Computed values

compound	space group	case	theory	calculated band-gap energy [eV]
Y2AuMg	Fm-3m	biaxial ε_∥ = +2%, (111) plane	SCAN	0.0
HgGa6Al	P4/mmm	at 10 GPa	DFT-r2SCAN	0.0
ZrMo2O8	P-3m1	-	HSE06+D3	4.7
Ti6NbAl5	Cmmm	-	DFT-HSE06	0.0